First-principles data

r2SCAN+rVV10 gives NH2 adsorbed on Si(111), with one H on each top Si atom (coverage 0.87 per nm², intact) (remark: at best metastable, as a reacted form is lower in r2SCAN+rVV10; a bond of the surface opens) a VL shift upon adsorption of -0.19 eV and a size of the Hirshfeld-partitioned spin moment on the adsorbed species of 0.03 μ_B.